Calculated properties

Q: What does AM05 give for hexagonal ordered TiP0.5Sb0.5 (space group P6_3/mmc, No. 194)?
A: The 589 nm reflectivity is 42.53 %, the RI at 589 nm is 3.372, the k at 589 nm is 2.087, the RI at 193 nm is 1.354 and the k at 193 nm is 2.437.

Task: estimate the PBEsol result for tetragonal Ti2EuLaO6 (space group P4/mmm, No. 123).
Answer: magnetic moment 0.7 μB per atom